{"compound": "monoclinic AuAg₄Sn", "space_group": "C2/m", "method": "PET-OMat-S (machine-learned potential)", "volume per atom [Å3/atom]": 18.8}
{"compound": "orthorhombic WPd₂", "space_group": "Immm", "method": "HSE06", "volume per atom [Å3/atom]": 14.7}
{"compound": "hexagonal perovskite Ba₅Ta₄O₁₅", "system": "ε = +1.6% along [11̄00], all other strain components zero", "method": "HSE06", "mean nearest-neighbour (NN) spacing [Å]": 2.095, "minimum distance from Ta to its nearest neighbors [Å]": 1.847, "longest Ta bond length in the first coordination shell [Å]": 2.095}
{"compound": "trigonal Mg₂PbS₃", "space_group": "P3̄m1", "system": "biaxial ε_∥ = -1%, (0001) plane", "method": "TASK", "calculated smallest direct gap [eV]": 3.606}